Calculated properties

[r2SCAN+rVV10] W monomer on a monolayer of Cu strained pseudomorphically to Rh(111) (remark: this method missed its lab check on metal adatoms; the adatom is metastable, as it's lower once it enters or rearranges the surface; it's partly embedded in the top layer; the slab's magnetism may be an artefact; the added element's arrangement is assumed): energy change on adsorbing an isolated atom on the surface (negative if bound) = -5.182 eV
[DFT-r2SCAN] interstitial O in amorphous Ga-Zn oxide (Ga:Zn = 1:2), at a site where it rests at charge 0 as a peroxide ion, with O bonded to Zn at 1.96 Å, Ga at 1.98 Å, and O bonded to Ga at 1.89 Å, Zn at 2.08 Å (remark: a learned potential made the glass; not checked against measurements, and a related check on crystals missed; a single hole may be bound too weakly; one site in one model): trap depth Ec − Et (−1/−2) = 1.04 eV, trap level Et − Ev (−1/−2) = 0.51 eV
[DFT-r2SCAN] H interstitial near the Al2SiO5/GaN(0001) interface, 2.4 Å into the GaN from interface 2, the N face, (000-1), of GaN against Al2SiO5, bonded to 1 Ga + 1 N at charge +1, bonded to 2 Ga at charge -1 (remark: one site in one model; a metastable level in HSE06; the same calculation in HSE06 missed its lab check): trap energy ET − EV for the 0/-1 transition, with respect to the GaN valence band = 1.34 eV
[transition-state theory on HSE06-D3(BJ)//r2SCAN+rVV10 with a CCSD(T) cluster correction] amorphous SiO2 carrying 2.1 O-bound trimethylsilyl groups and 2.1 OH on each square nanometer, etch step (*O)3Si(OH) + HF(g) + HF(g) → (*O)3SiF + HF(g) + H2O(g) (HF replacing OH, with a second HF as the proton's relay), Si center with Si-O distances of 1.60, 1.61, 1.62 and 1.65 Å before reaction, 1.62 Å bond cleaved, 1.45 nm² simulation cell (remark: r2SCAN+rVV10 missed its lab check on barriers; one patch of a glass that a learned potential made; one site of one small amorphous model): base-10 logarithm of the first-order rate constant in s⁻¹ for reaction of the adsorbed reactant at 25 °C = -5.0, base-10 logarithm of the first-order rate constant in s⁻¹ for reaction of the adsorbed reactant at 250 °C = 2.5, base-10 logarithm of the first-order rate constant in s⁻¹ for reaction of the adsorbed reactant at 600 °C = 6.5
[DFT-r2SCAN] near-interface V_O in a HfO2/SiO2/Si(110) heterostructure, in amorphous SiO2, 1.9 Å from interface 1 with the upper Si(110) face, site coordinated by 2 Si (remark: one site in one model; a nearby site is lower; a lower state of another sort isn't counted; the defect moves or rebonds away from this site; not converged with the cell's size; the same calculation in HSE06 missed its lab check): effective correlation energy U (negative for negative-U behavior), charge state +1 = -1.11 eV
[r2SCAN on HSE06 geometries] 4H-SiC (P63mc), Ga on Si's site next to Si on C's site, 4H polytype, charge 0, spin 1/2, on the hexagonal site of Si and the quasi-cubic site of C, about Cs symmetry, nucleus: Si with 3 C at 1.87 to 1.88 Å and 1 Si at 2.15 Å, 2.15 Å from the atom with the most spin, mean of 2 alike: site spin magnetisation (Voronoi-cell integration) = 0.019 electrons
[DFT-r2SCAN] one F atom replacing one O atom in amorphous In-Ga-Zn oxide (In:Ga:Zn atomic ratio 5:1:6), EF at CBM, vs. ½F2 and ½O2, original O-site coordination: 1 Ga (1.84 Å) + 2 In (2.06, 2.16 Å) (remark: a learned potential made the glass; not checked against measurements; one site in one model; includes a lasting rearrangement of the glass): defect formation energy, q = +1 = -1.38 eV
[DFT-r2SCAN] Cd1 Te1, P substituting for Te paired with Cl substituting for Te, defect charge of 0 (remark: such values missed their lab check, which had only other elements): initial-state Cd 3d core-level binding energy shift relative to the pristine crystal for an atom 2.0 Å from the defect center = 0.00 eV, initial-state chemical shift of the Cd 3d binding energy with respect to the defect-free host, averaged over 2 atoms located 3.5 Å from the center of the defect = -0.28 eV, initial-state chemical shift of the Cd 3d binding energy with respect to the defect-free host, averaged over 2 atoms located 3.6 Å from the center of the defect = 0.17 eV, initial-state chemical shift of the Te 3d binding energy with respect to the defect-free host, averaged over 2 atoms located 3.8 Å from the center of the defect = 0.01 eV, initial-state Cd 3d core-level binding energy shift relative to the pristine crystal for an atom 4.8 Å from the defect center = -0.30 eV, initial-state Cd 3d core-level binding energy shift relative to the pristine crystal for an atom 4.9 Å from the defect center = 0.21 eV
[LAK with a full core hole on r2SCAN geometries] amorphous In-Ga-Zn-O (In:Ga:Zn = 1:4:1), O atom (neighbours Ga at 1.80 Å (which has 3 O), Ga at 1.95 Å (5 O), Zn at 1.95 Å (4 O); 2.7 Å from the defect) at an O vacancy (charge +2; the missing O was bonded to 1 In, 1 Ga and 1 Zn; nearest metals Ga at 2.4 Å, Zn at 2.6 Å, In at 2.6 Å, Ga at 2.8 Å and Ga at 2.9 Å), smeared by 1 eV, energy axis anchored to the peak position measured for ZnO (remark: such values missed their lab check; a learned potential made the glass): O K-edge XAS peak position (5th of 5 peaks) = 547.2 eV
[optB86b-vdW on r2SCAN geometries] W (Pm-3n), Mo migration by the vacancy mechanism, on W's site, paired with a vacancy of W (remark: not checked against measurements): diffusion barrier along [100] = 2.66 eV, upper bound on the barrier to 3D long-range migration, Em = 2.75 eV, energy of the highest solute–vacancy exchange transition state above the lowest-energy solute–vacancy pair = 1.71 eV, binding energy of the solute–vacancy pair (positive values mean binding) = -0.03 eV
[rev-vdW-DF2] bare (110)-oriented tantalum surface, ordered monolayer of the thiol C6H5F9S (R-SH → RS* + ½ H2, R = 1H,1H,2H,2H-perfluorohexyl), packing density 3.72 molecules/nm², 2 per supercell (remark: this kind of calculation missed its lab check): ML thickness (top atom of uncoated substrate to top atom of film, leaving out H) = 9.6 Å
[r2SCAN+rVV10//rev-vdW-DF2] reaction Ir(C2H4)2(Cp)* → Ir(C2H4)2* + (Cp)* on Ir(211) precovered with 1.6 (Cp) per nm², slab cell with a surface area of 1.82 nm² (remark: the same calculation in rev-vdW-DF2 missed its lab check on clean surfaces' barriers; an adsorbate's ring lies on the surface, and has nearly left its metal; the barrier may be too high, as the path starts above the reactants' lowest state; the saddle has no imaginary mode on a rigid slab): forward barrier Ea,fwd, referenced to the adsorbed reactant = 0.26 eV
[DFT-r2SCAN] Ti (P63/mmc), Ar trapped at a vacancy (remark: not checked against measurements): common logarithm of the vacancy content per matrix atom that puts half of the Ar in Ar–vacancy complexes at 100 °C = -36.5, common logarithm of the vacancy content per matrix atom that puts half of the Ar in Ar–vacancy complexes at 400 °C = -21.1, common logarithm of the vacancy content per matrix atom that puts half of the Ar in Ar–vacancy complexes at 800 °C = -13.9
[rev-vdW-DF2] SiH2Cl on Si-terminated TaSi2(10-12) with a preadsorbed CH3O density of 7.9 × 10¹⁴ cm⁻², slab cell with a surface area of 1.53 nm² (remark: the surface itself rearranges; the layer rearranges into a lower form than its reference; the layer has a lower arrangement that the search missed; the search may have missed a lower arrangement of the layer; may include a further rebuilding of the surface): shortest Si(adsorbate)–Si(surface) bond length = 2.31 Å, minimum adsorbate–surface Si–Ta distance = 2.78 Å, minimum adsorbate–surface H–Ta distance = 1.96 Å, longest Si–H bond in the adsorbed species = 1.59 Å, Si–Cl bond distance in the adsorbate = 2.15 Å
[HSE06 on r2SCAN geometries] amorphous In-Ga-Zn-O (In:Ga:Zn = 3:2:1), O atom (bonded to 3 In and 1 Ga; 3.10 Å from the defect) at an O vacancy holding one H (charge +1; as H on metal; the missing O was bonded to 4 In; nearest metals In at 2.0 Å, In at 2.2 Å, In at 2.2 Å, In at 2.3 Å and Ga at 3.3 Å) (remark: such values missed their lab check; a learned potential made the glass; the sign means little, as η is near 1): ¹⁷O QCC (C_Q) = 2.27 MHz
[transition-state theory on r2SCAN+rVV10 with PBEsol's prefactor] a single Ir adatom at a B step (with a triangular microfacet) of Zr(0001) (remark: this method missed its lab check on barriers; the slab's magnetism may be an artefact; the prefactor is assumed, and may be tenfold off): kex,down per path (T = 25 °C) = 1.5e+07 s⁻¹, kex,down per path (T = 100 °C) = 1.7e+08 s⁻¹, kex,down per path (T = 250 °C) = 2.8e+09 s⁻¹, kex,down per path (T = 400 °C) = 1.3e+10 s⁻¹
[transition-state theory on r2SCAN+rVV10] clean In2O3(111) surface of the bixbyite phase, ligand transfer O* + TaF5 → O-TaF4* + F*, which hands F to a top In atom (originally bonded to 5 O), 1.78 nm² slab cell (remark: not checked against measurements; a higher saddle may lie on the way; the barrier may be largely the molecule's release from another site; the ligand ends on another atom): log10 of the first-order rate constant in s⁻¹ for reaction of the adsorbed reactant at 150 °C = -0.3, log10 of the first-order rate constant in s⁻¹ for reaction of the adsorbed reactant at 250 °C = 2.4, log10 of the first-order rate constant in s⁻¹ for reaction of the adsorbed reactant at 350 °C = 4.2
[HSE06 ΔSCF on r2SCAN+rVV10 geometries] clean wurtzite ZnO(10-10), O atom (in C5HF6O2; bonded to C, and to Zn of the surface; one of 2 alike) of reacted hexafluoroacetylacetone (enol) (split into C5HF6O2 (on Zn) and H (on O)), 0.75 nm⁻² coverage (remark: not checked against measurements; other products may be lower): core-level O 1s binding-energy shift relative to O bonded to C in gaseous Hhfac = -1.62 eV
[optB88-vdW//rev-vdW-DF2] cleavage of Co(CH2CHCH2)(CO)3* into Co(CH2CHCH)(CO)3* + H* on a CoSi2(111) slab terminated by Si and pre-covered by 5.4 CH3 per nm², slab cell with a surface area of 1.49 nm² (remark: the same calculation in rev-vdW-DF2 missed its lab check on clean surfaces' barriers; the surface itself rearranges): forward barrier Ea,fwd, referenced to the adsorbed reactant = 1.49 eV
[r2SCAN with HSE06 band edges] Al3 In1 P4 (P-43m), Co substituting for Al, alloy with ordered site occupancies (remark: less sure for a partly filled d or f shell; the host's gap may be too narrow; this method missed its lab check): trap level Et − Ev (+1/0) = 0.44 eV, donor ionization energy (+1/0) = 1.97 eV, acceptor ionization energy (0/−1) = 0.74 eV, trap depth Ec − Et (0/−1) = 1.66 eV
[DLPNO-CCSD(T)/CBS//B3LYP-D4 plus ωB97M-V/SMD solvation] the aqueous cleavage of the Si-N bond of SiF3-NHBH2 (a cluster model of SiBN) by HF with H3O⁺, 3 further explicit waters, etchant at 1 mol/L, its parts already together, associative path (remark: this method missed its lab check; the change with temperature is unreliable; ωB97M-V's Si-N barriers are far below those from measured etch rates): log10 of the reaction rate per bond in 1/s from the Eyring equation at 80 °C with the preassociated etchant complex at 1 M = 2.6
[HSE06 on r2SCAN+rVV10 geometries] AlN (wurtzite), Hf content 6.25% of cation sites, compensating cation vacancies 2.08% of cation sites, (0001) thin film, in-plane biaxial strain -2%, one Al44Hf3N48 quasirandom supercell, homogeneous ferroelectric switching along the path through the planar h-BN-like configuration (remark: not checked against measurements): polarization reversal barrier = 495.6 meV per formula unit
[LAK on r2SCAN geometries] GaAs (F-43m) with F on 6.25% of the As sites (1.4×10²¹ cm⁻³), periodic array of neutral dopants, at the undoped r2SCAN lattice, site symmetry mm2, no spin-orbit coupling (remark: not checked against measurements; the host is distorted throughout the cell): ΔE_VBM (doped minus undoped, host cores aligned) = -0.167 eV, remaining spectral weight at the top of the valence band = 75 %, fraction of the valence band edge state on fluorine = 0.7 %, dopant-induced CB edge shift (host-core reference) = 0.069 eV, CBM spectral weight = 50 %, CBM weight on F = 0.3 %
[rev-vdW-DF2//r2SCAN+rVV10] BaF2 surface with (111) orientation, reaction Ba* + TMEDA(g) → Ba(TMEDA)* (TMEDA = tetramethylethylenediamine) at a top Ba atom (originally bonded to 7 F), 1.48 nm² slab cell (remark: not checked against measurements): reaction energy ΔE for taking up the ligand = -0.81 eV
[DFT-r2SCAN] amorphous In-Ga-Zn oxide (In:Ga:Zn = 2:1:3), Zn atom (bonded to 4 O; 2.14 Å from the defect) at an O vacancy (charge +2; the missing O was bonded to 3 In and 1 Zn; nearest metals Zn at 2.1 Å, In at 2.2 Å, In at 2.4 Å, In at 2.6 Å and In at 3.5 Å) (remark: such values missed their lab check; a learned potential made the glass; includes a lasting rearrangement of the glass): ⁶⁷Zn NMR quadrupolar coupling parameter C_Q = 26.9 MHz, EFG tensor asymmetry = 0.20
[harmonic transition-state theory on RPBE//rev-vdW-DF2] reaction Ru(C2H5)Cp(CO)2* → RuCp(CO)2* + C2H5* on Ru(0001) precovered with 10.1 O per nm², slab cell with a surface area of 1.59 nm² (remark: any barrier to entering the layer is left out; may be too fast, as any rise to the separated fragments isn't counted): base-10 logarithm of the reaction probability per incident gas molecule at 300 °C, if not blocked by the layer = -21.4
[PBEsol on HSE06 geometries] α-Al2O3, H at an interstitial site paired with Zr substituting for Al, charge -2, spin 1, about C3 symmetry, nucleus: O with 4 Al at 1.84 to 2.00 Å, 3.21 Å from the atom with the most spin, mean of 3 alike (remark: not a gapped ground state in this method): ¹⁷O Fermi contact term = -13.1 MHz, electron–nuclear dipolar coupling constant T for ¹⁷O (A∥ = A_iso + 2T) = -0.79 MHz, electric quadrupole interaction constant eQV_zz/h of O-17 = 2.07 MHz, site spin magnetisation (Voronoi-cell integration) = 0.028 electrons
[DLPNO-CCSD(T)/CBS//B3LYP-D4 plus ωB97M-V/SMD solvation] aqueous cleavage of the Si-O bond of Si(OH)F2-OH by HF2⁻ with NH4⁺, 3 extra explicit H2O, [preassociated etchant] = 1 M, associative mechanism (remark: this method missed its lab check; in ωB97M-V/SMD it lies below a neighboring minimum, so is no barrier from that side): ΔG‡(TS2, H transfer) measured from the separated reactants at 25 °C = 14.1 kJ mol⁻¹
[transition-state theory on HSE06-D3(BJ)//r2SCAN+rVV10] hydroxylated β-Ga2O3(010), with 5.8 terminal OH and 5.8 bridging OH per nm², reaction OH* + NH3 → NH2* + H2O (surface group's replacement), 1.37 nm² cell (remark: not checked against measurements; the barrier may be largely the molecule's release from another site; the products lie above the transition state): log rate (base 10, s⁻¹ per free site) with the gas at 1 Torr as the initial state, at 200 °C = 2.4, log rate (base 10, s⁻¹ per free site) with the gas at 1 Torr as the initial state, at 300 °C = 2.4, log rate (base 10, s⁻¹ per free site) with the gas at 1 Torr as the initial state, at 400 °C = 2.4, log₁₀ of the first-order rate constant for reaction from the adsorbed state, in s⁻¹, at 100 °C = 0.3, log₁₀ of the first-order rate constant for reaction from the adsorbed state, in s⁻¹, at 200 °C = 3.0, log₁₀ of the first-order rate constant for reaction from the adsorbed state, in s⁻¹, at 300 °C = 4.7
[r2SCAN molecular dynamics] amorphous HfO2 with 6.7 OH per 100 Å², then with 3.3 OH per 100 Å² replaced by Cl, recoil ejection of HfCl2 from the surface, outward-normal kick to the whole HfCl2 group incl. shared ligands, 5 Hf-O and 2 Cl-Hf bonds to the surface, Hf 3.39 Å below the highest atom, 1.19 nm² cell, 0 K, one trajectory, 19.18 eV recoil (remark: may be off, as the trajectory didn't conserve energy well; a learned potential made the glass): angle between the HfCl2(OH)2 velocity and the surface normal at the moment of escape = 49 °, tangential translational energy of the HfCl2(OH)2 fragment as it breaks free of the surface = 0.57 eV, rotational and vibrational kinetic energy of HfCl2(OH)2 on leaving the surface = 2.89 eV, kinetic energy of the substrate when the HfCl2(OH)2 group clears the surface = 3.40 eV, Δr_max of the slab atoms as the ejected HfCl2(OH)2 comes clear = 3.81 Å
[r2SCAN with HSE06 band edges + a polaron self-interaction correction] orthorhombic YF3, Ca substituting for Y (remark: the host's gap may be too narrow; this method missed its lab check): acceptor ionization energy (0/−1) = 2.19 eV, trap depth Ec − Et (0/−1) = 8.07 eV
[PBEsol on HSE06 geometries] monoclinic ZrO2, O vacancy paired with Nb substituting for Zr, charge -2, spin 1/2, on the O site with 4 Zr at a mean 2.21 Å, about C1 symmetry, nucleus: Zr with 6 O at 2.02 to 2.35 Å, 3.13 Å from the atom with the most spin (remark: not checked against measurements; the sign means little, as η is near 1): CQ(⁹¹Zr) = 20.9 MHz